Calculated properties

## Mo (110), bare, reaction [C4H7O]* + HfCl4 → Cl* + [C4H7O]HfCl3* at a full inhibitor layer of butanal (bound by butanal → C4H7O* + ½ H2; 5.9 per nm²), less one molecule per cell,, 1.54 nm² periodic slab model
rev-vdW-DF2//r2SCAN+rVV10 results
remark: not checked against measurements; includes a rearrangement of the surface
reaction energy to the adsorbed products, relative to the separated reactants: -0.38 eV

## reaction Ti(N(CH3)2)3(Cp)* → Ti(N(CH3)2)2(Cp)* + N(CH3)2* on Al-terminated Al3Ti(110)
r2SCAN+rVV10//rev-vdW-DF2 results
remark: this method puts whole depositions too far uphill; may include the slab's own magnetism
energy change of the surface reaction, each species adsorbed on its own: -1.67 eV

## loss of one O atom from adsorbed MoOBr2 to the surface, forming MoBr2* and O*, on Si-terminated Mo5Si3(110)
rev-vdW-DF2 results
remark: this method puts whole depositions too far uphill
energy change of the surface reaction, each species adsorbed on its own: -0.73 eV

## reaction Al(iPr-amd)Cl* → Al(iPr-amd)* + Cl* on Al/Co-terminated CoAl(110), iPr-amd: N,N'-diisopropylacetamidinate
r2SCAN+rVV10//rev-vdW-DF2 results
remark: this method puts whole depositions too far uphill; the program warned about an electronic state; the slab's lower magnetic state isn't used
energy change of the surface reaction, each species adsorbed on its own: -0.20 eV

## decomposition of surface-bound CH3C(CH2)OH to surface-bound CH2C(CH2)OH and hydrogen adatom on Cu(111)
r2SCAN+rVV10//rev-vdW-DF2 results
remark: not checked against measurements
energy change of the surface reaction, each species adsorbed on its own: 0.21 eV

## the reaction Al(CH3CH(CH3)O)Cl2* → Al(CH3CH(CH3)O)Cl* + Cl* on Al-terminated γ-TiAl(110)
r2SCAN+rVV10//rev-vdW-DF2 results
remark: this method puts whole depositions too far uphill; the slab's lower magnetic state isn't used
energy change of the surface reaction, each species adsorbed on its own: 0.34 eV

## reaction Cu(cyclo[CH2CH2CHCHCH2CHCHCH])(hfac)* → Cu(hfac)* + cyclo[CH2CH2CHCHCH2CHCHCH]* on Al-terminated θ-CuAl2(001), hfac: hexafluoroacetylacetonate
r2SCAN+rVV10//rev-vdW-DF2 results
remark: this method puts whole depositions too far uphill; a pose with a barely broken bond is lower
energy change of the surface reaction, each species adsorbed on its own: -0.86 eV

## reaction Hf(N(CH3)2)(NH3)* → Hf(N(CH3)2)* + NH3* on Hf/N-terminated HfN(100)
rev-vdW-DF2 results
remark: this method puts whole depositions too far uphill; the program warned about an electronic state
energy change of the surface reaction, each species adsorbed on its own: 0.10 eV

## surface reaction NH3_ads + Cl_ads → NH2_ads + HCl_ads on Si-terminated TaSi2(10-12)
r2SCAN+rVV10//rev-vdW-DF2 results
remark: not checked against measurements
energy change of the surface reaction, each species adsorbed on its own: 0.84 eV

## surface reaction Mo(NH)F2(ads) → MoF2(ads) + NH(ads) on Mo/N-terminated β-Mo2N(001)
optB88-vdW//rev-vdW-DF2 results
remark: this method puts whole depositions too far uphill
energy change of the surface reaction, each species adsorbed on its own: 0.06 eV

## elementary step CH3CH2CH2* + * → CH3CHCH2* + H* on tetragonal MoSi2(112) with Si termination
rev-vdW-DF2 results
remark: not checked against measurements
energy change of the surface reaction, each species adsorbed on its own: 0.26 eV

## decomposition of surface-bound CHCHO to surface-bound C2H2 and oxygen adatom on Ru(10-11)
rev-vdW-DF2 results
remark: not checked against measurements
energy change of the surface reaction, each species adsorbed on its own: -1.03 eV

## fluorinated β-Ga2O3(010), with 11.6 F per nm², ligand transfer F* + BCl3 → Cl* + BFCl2, which hands Cl to a top Ga atom (originally bonded to 3 F and 2 O; already with 1 Cl in place of as many F), 1.37 nm² cell
HSE06-D3(BJ)//r2SCAN+rVV10 results
remark: not checked against measurements; the ligand ends on another atom; the surface is metastable, as it has a lower form
energy of reaction between the separated reactants and the separated products: -0.99 eV

## reaction Zr(CH2)* → Zr* + CH2* on Si-terminated ZrSi2(021) (axes c < a < b)
rev-vdW-DF2 results
remark: this method puts whole depositions too far uphill
energy change of the surface reaction, each species adsorbed on its own: -0.04 eV

## SiF2I(a) → SiF2(a) + I(a) on CoSi(100)-Co/Si
RPBE//rev-vdW-DF2 results
remark: not checked against measurements
energy change of the surface reaction, each species adsorbed on its own: 0.10 eV

## amorphous MgSiO3 network, reaction Mg-O + H2O → Mg-OH + H-O of one molecule with one Mg-O bond, at one 1.97 Å bond picked for a low transition state and for a low product, with the attacked Mg bonded to 4 O, and the leaving O to 1 Si and 2 Mg at angles of 91° and 141° to the bond
rev-vdW-DF2 on r2SCAN+rVV10 geometries results
remark: the same calculation in r2SCAN+rVV10 missed its lab check on reaction energies; a learned potential made the glass; other bonds change too; the search is unsure in glasses with a metal; the attacked bond doesn't fully break
product-state energy with the free molecule plus empty glass as the zero of energy (negative = more stable): -0.83 eV

## a-SiO2 with a surface OH coverage of 4.1 per nm², reaction OH* + EtOH → OEt* + H2O (EtOH = ethanol), 1.45 nm² periodic slab model
ωB97M-V//r2SCAN+rVV10 results
remark: not checked against measurements; one patch of a glass that a learned potential made; the gaseous product is hardly bound there; the slab has a lower form
reaction energy to the adsorbed products, relative to the separated reactants: -0.18 eV

## the reaction SiCl2SiCl3* → SiCl3* + SiCl2* on Si-terminated C54-TiSi2(111) precovered with 8.8 Si per nm², 1.36 nm² cell
optB88-vdW//rev-vdW-DF2 results
remark: not checked against measurements
energy change of the surface reaction, each species adsorbed on its own: -0.20 eV

## amorphous Al2O3 network, reaction Al-O + HBr → Al-Br + H-O of one molecule with one Al-O bond, single reaction site picked for a low TS: breaking bond 1.77 Å, first shell of attacked Al 4 O, first shell of leaving O 3 Al, angles to the bond at leaving atom 91° and 138°
r2SCAN+rVV10 results
remark: this method missed its lab check on reaction energies; a learned potential made the glass; other bonds change too; the search is unsure in glasses with a metal; the molecule falls apart with no barrier; the attacked bond doesn't fully break
product-state energy with the free molecule plus empty glass as the zero of energy (negative = more stable): 0.17 eV

## elementary step CH3CH* → CH2CH* + H* on the N-terminated (10-11) surface of ε-phase TaN
rev-vdW-DF2 results
remark: not checked against measurements
energy change of the surface reaction, each species adsorbed on its own: -0.71 eV

## reaction HiPr-amd* → iPr-amd* + H* on Ni-terminated δ-Ni2Si(100) (axes b < a < c), HiPr-amd: N,N'-diisopropylacetamidine, iPr-amd: N,N'-diisopropylacetamidinate
rev-vdW-DF2 results
remark: not checked against measurements
energy change of the surface reaction, each species adsorbed on its own: 0.02 eV

## decomposition of surface-bound CH2C(C)CH to CH2CC* and CH* on Ru/Si-terminated CsCl-type RuSi (110)
r2SCAN+rVV10//rev-vdW-DF2 results
remark: not checked against measurements
energy change of the surface reaction, each species adsorbed on its own: 0.29 eV

## decomposition of surface-bound CH2C(O)CHC(CH2)O to surface-bound CH2C(O)CHC(CH)O and hydrogen adatom on Rh(111)
RPBE//rev-vdW-DF2 results
remark: not checked against measurements
energy change of the surface reaction, each species adsorbed on its own: 0.38 eV

## decomposition of surface-bound CHCHCHC to surface-bound CCHCHC and hydrogen adatom on Ni(111)
optB88-vdW//rev-vdW-DF2 results
remark: not checked against measurements
energy change of the surface reaction, each species adsorbed on its own: -0.05 eV

## TiN(100) (clean surface), reaction BuNH2 → C4H10N* + H* (by N-H scission, with the H going to the surface's N; BuNH2 = butylamine), 1.16 nm² periodic slab model
optB88-vdW//r2SCAN+rVV10 results
remark: not checked against measurements
reaction energy to the adsorbed products, relative to the separated reactants: -0.30 eV

## Si(100)(2×1)-Br, one Br atop each dimer atom, etch step (*Si)SiBr3 → *SiBr + SiBr2(g) (SiBr2 leaving; once the site has reacted with 2 HBr), in-plane supercell area: 1.18 nm2
HSE06-D3(BJ)//r2SCAN+rVV10 with a CCSD(T) cluster correction results
remark: r2SCAN+rVV10 missed its lab check on desorption; includes the strain of a crowded layer
overall reaction energy to the desorbed products: 0.72 eV
E_des of the gaseous product: 0.56 eV

## Pt (111), bare, reaction MoCl5 → MoCl4* + Cl*, 1.07 nm² periodic slab model
r2SCAN+rVV10 results
remark: not checked against measurements; its electronic state is in doubt
reaction energy to the adsorbed products, relative to the separated reactants: -3.42 eV

## a-HfO2 with a surface OH coverage of 6.7 per nm², reaction O-H* + BuCN → O-(BuCN·H)* (BuCN = pentanenitrile), 1.19 nm² periodic slab model
ωB97M-V//r2SCAN+rVV10 results
remark: not checked against measurements; one patch of a glass that a learned potential made
reaction energy to the adsorbed products, relative to the separated reactants: -1.19 eV

## C2H5* → CH3* + CH2* on Si-terminated CoSi2(111)
rev-vdW-DF2 results
remark: not checked against measurements
energy change of the surface reaction, each species adsorbed on its own: 0.17 eV

## amorphous Si3N4, surface groups: 4.3 NH2/nm² + 4.3 NH/nm², reaction [C2H3O2]* + Hf(NEtMe)4 → NEtMe* + [C2H3O2]Hf(NEtMe)3 (Hf(NEtMe)4 = tetrakis(ethylmethylamido)hafnium) at a full inhibitor layer of acetic acid (bound by AcOH + NH2* → C2H3O2* + NH3; 4.3 per nm²), 1.16 nm² periodic slab model
ωB97M-V//r2SCAN+rVV10 results
remark: not checked against measurements; its edge-sharing tetrahedra may be unusually reactive; one patch of a glass that a learned potential made; the slab has a lower form
reaction energy to the adsorbed products, relative to the separated reactants: -1.57 eV
E(separated products) − E(separated reactants): -0.71 eV

## loss of one H atom from adsorbed SiHF2 to the surface, forming SiF2* and H*, on Si-terminated NbSi2(10-12)
optB88-vdW//rev-vdW-DF2 results
remark: not checked against measurements
energy change of the surface reaction, each species adsorbed on its own: -0.20 eV

## methyl-terminated OSG (SiCOH) with Me/Si ≈ 0.33 (Si30C10O55H30 cell), reaction Si-O + H2 → Si-H + H-O of one molecule with one Si-O bond, site selected as typical, Si–O distance 1.61 Å, first shell of 4 O for the attacked Si and 2 Si for the leaving O, Si–O–Si = 132°
rev-vdW-DF2 on r2SCAN+rVV10 geometries results
remark: the same calculation in r2SCAN+rVV10 missed its lab check on reaction energies; the glass is a bond-switching model
product-state energy with the free molecule plus empty glass as the zero of energy (negative = more stable): 1.42 eV